* Pd<sub>2</sub>B [No. 164]: r²SCAN E<sub>form</sub> -0.18 eV/atom
* TaV<sub>4</sub>W<sub>17</sub>SnAs [No. 107]: r²SCAN E<sub>form</sub> -0.06 eV/atom
* MgB2C2 [Pmc21]: r²SCAN E<sub>form</sub> -0.19 eV/atom
* Ba<sub>4</sub>PbSb<sub>2</sub> [No. 122]: r²SCAN E<sub>form</sub> -1.07 eV/atom
* CuMo<sub>4</sub>O<sub>12</sub> [No. 2]: r2SCAN+U E<sub>form</sub> -1.77 eV/atom
* Ta<sub>3</sub>NbS<sub>6</sub> [No. 182]: r2SCAN+rVV10 E<sub>form</sub> -1.30 eV/atom
* Ba<sub>2</sub>SrUO<sub>6</sub> [No. 139], spin-restricted: HSE E<sub>form</sub> -3.14 eV/atom; vs experiment: Ba2SrUO6 (perovskite type): formation enthalpy -3257.3 kJ/mol (298.15 K, solution calorimetry)
* LaSe<sub>2</sub> [No. 14]: r2SCAN+rVV10 E<sub>form</sub> -2.04 eV/atom
* In<sub>13</sub>Ge<sub>2</sub>B<sub>2</sub>As<sub>15</sub>S<sub>64</sub> [No. 1]: r2SCAN+rVV10 E<sub>form</sub> -0.29 eV/atom
* W<sub>3</sub>SeF<sub>16</sub> [No. 1]: r2SCAN+rVV10 E<sub>form</sub> -2.72 eV/atom
* Ta<sub>6</sub>SeS<sub>2</sub> [No. 59]: r2SCAN+rVV10 E<sub>form</sub> -0.64 eV/atom
* Sc2GaAs [Cmcm]: r²SCAN E<sub>form</sub> -1.13 eV/atom